DFT (r2SCAN) run on ZrNiRuAl (F-43m) finished: average Bader volume of Zr = 12.4 Å^3, average Bader volume of Ni = 15.7 Å^3, average Bader volume of Ru = 23.0 Å^3, average Bader volume of Al = 8.2 Å^3
DFT (r2SCAN) run on TaPd8Al2 (Immm) finished: average Bader volume of Ta = 12.8 Å^3, average Bader volume of Pd = 17.7 Å^3, average Bader volume of Al = 6.2 Å^3
DFT (r2SCAN) run on Pa6UN12 (R-3) finished: average Bader volume of Pa = 16.4 Å^3, average Bader volume of U = 15.4 Å^3, average Bader volume of N = 13.5 Å^3
r2SCAN+rVV10 run on LiBaUTe3 (Cmcm) finished: average Bader volume of Li = 3.8 Å^3, average Bader volume of Ba = 29.2 Å^3, average Bader volume of U = 24.4 Å^3, average Bader volume of Te = 47.7 Å^3
DFT (r2SCAN) run on Zr5SnP2 (I4/mcm) finished: average Bader volume of Zr = 16.9 Å^3, average Bader volume of Sn = 30.8 Å^3, average Bader volume of P = 21.2 Å^3
DFT (r2SCAN) run on BaLa2GeN4 (Cmcm) finished: average Bader volume of Ba = 25.3 Å^3, average Bader volume of La = 19.4 Å^3, average Bader volume of Ge = 10.7 Å^3, average Bader volume of N = 16.9 Å^3
DFT (r2SCAN) run on Lu2Mo4O15 (P2_1/c) finished: average Bader volume of Lu = 11.9 Å^3, average Bader volume of Mo = 10.7 Å^3, average Bader volume of O = 16.7 Å^3
DFT (r2SCAN) run on YPdZn (P-62m) finished: average Bader volume of Y = 15.6 Å^3, average Bader volume of Pd = 24.9 Å^3, average Bader volume of Zn = 18.1 Å^3
DFT (r2SCAN) run on SrMgNi4 (F-43m) finished: average Bader volume of Sr = 15.8 Å^3, average Bader volume of Mg = 6.5 Å^3, average Bader volume of Ni = 16.7 Å^3
DFT (r2SCAN) run on V6Mo5Co (Immm) finished: average Bader volume of V = 10.6 Å^3, average Bader volume of Mo = 17.6 Å^3, average Bader volume of Co = 15.1 Å^3
DFT (r2SCAN) run on Cu7Ag (Fm-3m) finished: average Bader volume of Cu = 11.9 Å^3, average Bader volume of Ag = 14.9 Å^3
DFT (r2SCAN) run on Cs2ScTe3O12 (R-3m) finished: average Bader volume of Cs = 35.0 Å^3, average Bader volume of Sc = 8.3 Å^3, average Bader volume of Te = 8.4 Å^3, average Bader volume of O = 14.5 Å^3
r2SCAN+rVV10 run on Ta3TeCl7 (P-3m1) finished: average Bader volume of Ta = 13.7 Å^3, average Bader volume of Te = 36.6 Å^3, average Bader volume of Cl = 25.5 Å^3
DFT (r2SCAN) run on La2ZnSn (Fm-3m) finished: average Bader volume of La = 25.6 Å^3, average Bader volume of Zn = 26.9 Å^3, average Bader volume of Sn = 37.5 Å^3
DFT (r2SCAN) run on Sr5Mg18Si13 (P-62m) finished: average Bader volume of Sr = 20.2 Å^3, average Bader volume of Mg = 7.1 Å^3, average Bader volume of Si = 42.8 Å^3
DFT (r2SCAN) run on BaFe4P12 (Im-3) finished: average Bader volume of Ba = 19.4 Å^3, average Bader volume of Fe = 10.3 Å^3, average Bader volume of P = 15.4 Å^3
DFT (r2SCAN) run on IrGa2Sn (Cmcm) finished: average Bader volume of Ir = 21.8 Å^3, average Bader volume of Ga = 15.2 Å^3, average Bader volume of Sn = 18.7 Å^3
DFT (r2SCAN) run on Sc2AgIn (Fm-3m) finished: average Bader volume of Sc = 12.7 Å^3, average Bader volume of Ag = 27.7 Å^3, average Bader volume of In = 32.0 Å^3
DFT (r2SCAN) run on La2W2Si2C (C2/m) finished: average Bader volume of La = 21.3 Å^3, average Bader volume of W = 18.7 Å^3, average Bader volume of Si = 21.1 Å^3, average Bader volume of C = 14.4 Å^3
DFT (r2SCAN) run on SrPbAc2O6 (R3) finished: average Bader volume of Sr = 16.2 Å^3, average Bader volume of Pb = 14.3 Å^3, average Bader volume of Ac = 23.2 Å^3, average Bader volume of O = 15.8 Å^3
r2SCAN+rVV10 run on FrPaS3 (Pm-3m) finished: average Bader volume of Fr = 38.0 Å^3, average Bader volume of Pa = 18.8 Å^3, average Bader volume of S = 30.3 Å^3
DFT (r2SCAN) run on In2IrO6 (Pnnm) finished: average Bader volume of In = 12.1 Å^3, average Bader volume of Ir = 10.6 Å^3, average Bader volume of O = 14.1 Å^3
DFT (r2SCAN) run on LuTaO4 (lutetium tantalate) (P2_1/c) finished: average Bader volume of Lu = 11.8 Å^3, average Bader volume of Ta = 9.0 Å^3, average Bader volume of O = 13.0 Å^3
DFT (r2SCAN) run on Nb3AuGa (P2_13) finished: average Bader volume of Nb = 16.7 Å^3, average Bader volume of Au = 20.9 Å^3, average Bader volume of Ga = 14.4 Å^3
r2SCAN+U run on CoFeF4 (Pnc2) finished: average Bader volume of Co = 9.2 Å^3, average Bader volume of Fe = 9.7 Å^3, average Bader volume of F = 13.1 Å^3
DFT (r2SCAN) run on Ba6AuIn (R-3) finished: average Bader volume of Ba = 52.9 Å^3, average Bader volume of Au = 64.6 Å^3, average Bader volume of In = 78.8 Å^3
DFT (r2SCAN) run on La2VPt3Ge4 (P-4m2) finished: average Bader volume of La = 21.2 Å^3, average Bader volume of V = 13.2 Å^3, average Bader volume of Pt = 23.7 Å^3, average Bader volume of Ge = 17.2 Å^3
r2SCAN+rVV10 run on TlPbDyBr6 (P-31c) finished: average Bader volume of Tl = 33.2 Å^3, average Bader volume of Pb = 25.4 Å^3, average Bader volume of Dy = 16.0 Å^3, average Bader volume of Br = 41.4 Å^3
DFT (r2SCAN) run on MgRhGe4 (I4/mcm) finished: average Bader volume of Mg = 6.1 Å^3, average Bader volume of Rh = 18.6 Å^3, average Bader volume of Ge = 20.3 Å^3
r2SCAN+rVV10 run on WTe2 (Pmn21) finished: average Bader volume of W = 16.0 Å^3, average Bader volume of Te = 31.5 Å^3
DFT (r2SCAN) run on RhPt6Cu (P4/mmm) finished: average Bader volume of Rh = 13.3 Å^3, average Bader volume of Pt = 15.7 Å^3, average Bader volume of Cu = 10.0 Å^3
DFT (r2SCAN) run on Ca2Au5Ga3 (Cmc2_1) finished: average Bader volume of Ca = 13.2 Å^3, average Bader volume of Au = 24.7 Å^3, average Bader volume of Ga = 15.8 Å^3